Calculated properties

ScAl3N4 [Cm], Sn atom occupying a N lattice site by the study of a defect (r²SCAN, along one configuration coordinate) => full width at half maximum of the defect emission at 300 K 0.49 eV, HR factor of the defect 7.1
In3(PO4)2 [I-43d] by HSE06 => theoretical smallest direct band-gap energy E_g,dir 4.56 eV, theoretical band gap with SOC 4.55 eV, volumetric mass density 5.04 g/cm³, energy relative to competing phases -3 meV/atom [lab value: In3(PO4)2 (cubic): density = 5.12 g/cm³ (calculated from X-ray cell)]
Ba5Si2N6 [P212121] by DD-r²SCANH with spin-orbit coupling => theoretical bandgap 2.85 eV
RbPt2S3 [R-3m], neutral S vacancy, S-rich by HSE06 => energy of formation 2.76 eV